Computed values

Formula & Symmetry & Functional & Calculated band gap [eV] & experimental value \\
\hline
RbAu3Se2 & No. 164 & SCAN & 1.7 & - \\
In2Ga2BSb5 & No. 119 & GGA-PBEsol & 0.0 & - \\
ZnTe (zinc telluride) & No. 186 & DSH & 2.6 & ZnTe (F-43m): band gap = 2.26 eV (298 K) \\
ZnS (zinc(II) sulfide) & No. 156 & TASK & 3.8 & ZnS (zinc blende, F-43m): band gap = 3.7 eV \\